Computed values

a single N adatom on W(100) by RPBE (remark: the same calculation in r2SCAN+rVV10 missed its lab check on barriers; probably depends on the cell's size) → hopping diffusion barrier in the easiest direction 0.530 eV